With HSE, we obtain for F on O's site next to F on O's site in θ-Al2O3 (C2/m) (charge -1, spin 1/2, on the O site with 3 Al at a mean 1.83 Å and the O site with 3 Al at a mean 1.79 Å, about C1 symmetry, nucleus: F with 3 Al at 1.96 to 2.02 Å and 1 F at 2.14 Å, part of the defect, 1.98 Å from the atom with the most spin) (remark: in a test radical the isotropic part was over 25% off the all-electron value) a ¹⁹F principal hyperfine coupling constant (smallest in magnitude) of 146 MHz, an intermediate-magnitude principal value of the ¹⁹F hyperfine tensor of 150 MHz, a ¹⁹F hyperfine A-tensor eigenvalue with the largest absolute value of 216 MHz and a core-polarisation correction to a_iso(¹⁹F) of -11.4 MHz.